{"compound": "rhombohedral La2ZnVO6 (11-20)", "space_group": "R-3", "system": "8.4-Å-thick slab", "method": "HSE06 hybrid DFT", "electron affinity [eV]": 2.7}
{"compound": "tetragonal Cu2ZnI4 (101)", "space_group": "I-42m", "system": "5.3-Å-thick slab", "method": "sX-LDA", "electron affinity [eV]": 3.0}
{"compound": "hexagonal RbScTe2 (11-20)", "space_group": "P6_3/mmc", "system": "10.6-Å-thick slab", "method": "HISS+SOC", "electron affinity [eV]": 2.6}
{"compound": "monoclinic LaBrI2 (010)", "space_group": "P2_1/m", "system": "11.4-Å-thick slab", "method": "r2SCAN meta-GGA", "electron affinity [eV]": 3.7}
{"compound": "Ca3N2", "space_group": "C2/m", "system": "(100) surface, 12.1 Å film", "method": "DFT (PBEsol)", "electron affinity [eV]": 2.1}
{"compound": "SnBiSbTe4", "space_group": "P2/m", "system": "sheet, 1 layer", "method": "rVV10", "electron affinity [eV]": 4.5}
{"compound": "tetragonal indium monoantimonide (100)", "space_group": "P4_2/mnm", "system": "11.9-Å-thick slab", "method": "r2SCAN meta-GGA", "electron affinity [eV]": 4.2, "experiment": "InSb (zincblende, F-43m): electron affinity = 4.59 eV (298 K)"}
{"compound": "GaBNP", "system": "ultrathin sheet", "method": "HISS", "electron affinity [eV]": 3.6}
{"compound": "monoclinic WSTe", "space_group": "Pm", "system": "ultrathin sheet, 2-layer", "method": "HSE06+D3", "electron affinity [eV]": 3.6}
{"compound": "3R-copper aluminum dioxide (11-20)", "system": "5.7-Å-thick slab", "method": "r2SCAN-L", "electron affinity [eV]": 2.9}
{"compound": "rhombohedral potassium metatantalate (11-20)", "space_group": "R-3", "system": "10.9-Å-thick slab", "method": "vdW-DF-C09", "electron affinity [eV]": 1.8}
{"compound": "trigonal Ag2Cr2TiSe6 (10-10)", "space_group": "P-31m", "system": "10.8-Å-thick slab", "method": "HSE06 hybrid DFT", "electron affinity [eV]": 4.8}
{"compound": "monoclinic LiH2N", "space_group": "C2/c", "system": "ultrathin sheet, 3-layer", "method": "MVS", "electron affinity [eV]": 1.0}
{"compound": "InGaAsSb", "space_group": "P3m1", "system": "(11-20) surface, 4.3 Å film", "method": "HSE06 hybrid DFT", "electron affinity [eV]": 3.5}
{"compound": "Bi2SSe2", "space_group": "R3m", "system": "sheet, 1 layer", "method": "r2SCAN+rVV10", "remark": "doubtful", "electron affinity [eV]": 5.3}
{"compound": "orthorhombic InAlBSb3 (010)", "space_group": "Imm2", "system": "8.3-Å-thick slab", "method": "HSE06 hybrid DFT", "remark": "doubtful", "electron affinity [eV]": 4.1}
{"compound": "trigonal CaMg2S3 (10-10)", "space_group": "P-3m1", "system": "9.8-Å-thick slab", "method": "DFT (PBEsol)", "electron affinity [eV]": 3.5}
{"compound": "tetragonal lithium chloride (100)", "space_group": "P4_2/mnm", "system": "13.1-Å-thick slab", "method": "r2SCAN meta-GGA", "electron affinity [eV]": 1.4}
{"compound": "cubic CaYIr (110)", "space_group": "F-43m", "system": "16.6-Å-thick slab", "method": "vdW-DF-cx", "electron affinity [eV]": 2.3}
{"compound": "rhombohedral Cd3HgS2Se2 (11-20)", "space_group": "R3m", "system": "4.2-Å-thick slab", "method": "HSE06 hybrid DFT", "electron affinity [eV]": 3.7}
{"compound": "ThTlTe2Br", "space_group": "P21/m", "system": "(010) surface, 4.4 Å film", "method": "DFT (PBEsol)", "electron affinity [eV]": 3.5}
{"compound": "monoclinic ZnSeF (100)", "space_group": "C2", "system": "10.2-Å-thick slab", "method": "r2SCAN meta-GGA", "electron affinity [eV]": 4.8}
{"compound": "LiO", "space_group": "Pnma", "system": "(001) surface, 12.3 Å film", "method": "HISS", "electron affinity [eV]": 0.9}
{"compound": "monoclinic Sn2InSbTe5", "space_group": "P2_1", "system": "ultrathin sheet, 2-layer", "method": "r2SCAN+rVV10", "electron affinity [eV]": 3.6}